Simulation summary

| compound | symmetry | case | theory | result |
|---|---|---|---|---|
| orthorhombic Y2FePt3Si4 | C222, no. 21 | gallium dopant on a silicon site (GaSi) (site 1 of 3), 1 in 12 | r²SCAN | energy of substitution 0.03 eV |
| Na4Tl12TeBr15 | Imm2 | - | HSE06 | calculated width of the largest electronic gap close to EF 1.861 eV; calculated E_gap (HOMO-LUMO) 0.000 eV |